Simulation summary

amorphous Si93Li7 oxide was studied in r²SCAN (remark: a learned potential made the glass), where its DC dielectric constant equals 4.02.

amorphous Se₃₉S₃₁Ge₂₃P₇ was studied in r²SCAN (remark: a learned potential made the glass), where its DC dielectric constant equals 7.10.

amorphous HfO₂–Al₂O₃–Y₂O₃ (81.7 mol% HfO₂, 10.1 mol% Al₂O₃, 8.3 mol% Y₂O₃) was studied in r²SCAN (remark: a learned potential made the glass), where its DC dielectric constant equals 17.0.

amorphous Sn61Ga32Ge7 oxide was studied in r²SCAN (remark: a learned potential made the glass), where its DC dielectric constant equals 13.7.

amorphous Se₄₁As₂₂S₁₉Sb₁₈ was studied in r²SCAN (remark: a learned potential made the glass), where its DC dielectric constant equals 17.1.

Within r²SCAN, amorphous Sn37Zn33Si30 oxide (remark: a learned potential made the glass) is found to have a DC dielectric constant of 10.2.

amorphous Al₂O₃-Lu₂O₃-Y₂O₃ (molar ratio 66:20:14) was studied in r²SCAN (remark: a learned potential made the glass), where its DC dielectric constant equals 11.6.

Within r²SCAN, amorphous Al₂O₃–ZrO₂–Ta₂O₅ (39.7 mol% Al₂O₃, 47.3 mol% ZrO₂, 13 mol% Ta₂O₅) (remark: a learned potential made the glass) is found to have a DC dielectric constant of 15.2.

Within r²SCAN, amorphous ZrO₂-La₂O₃ (molar ratio 93:7) (remark: a learned potential made the glass) is found to have a DC dielectric constant of 25.1.

amorphous SnO₂–Al₂O₃–ZnO (76.4 mol% SnO₂, 12.4 mol% Al₂O₃, 11.2 mol% ZnO) was studied in r²SCAN (remark: a learned potential made the glass), where its DC dielectric constant equals 13.3.

Within r²SCAN, amorphous HfO₂–BaO (65 mol% HfO₂, 35 mol% BaO) (remark: a learned potential made the glass) is found to have a DC dielectric constant of 17.7.

Within r²SCAN, amorphous Si₀.₉₄Zr₀.₀₆O₀.₃₃N₁.₁₁ (remark: a learned potential made the glass) is found to have a DC dielectric constant of 8.54.

Within r²SCAN, amorphous S₆₉As₂₃Se₈ (remark: a learned potential made the glass) is found to have a DC dielectric constant of 6.42.

Within r²SCAN, amorphous Al₂O₃-B₂O₃ (molar ratio 70:30) (remark: a learned potential made the glass) is found to have a DC dielectric constant of 6.73.

amorphous Al64Hf29Zr7 oxide was studied in r²SCAN (remark: a learned potential made the glass), where its DC dielectric constant equals 12.6.

Within r²SCAN, amorphous ZrO₂-TiO₂-SiO₂ (molar ratio 58:30:12) (remark: a learned potential made the glass) is found to have a DC dielectric constant of 21.6.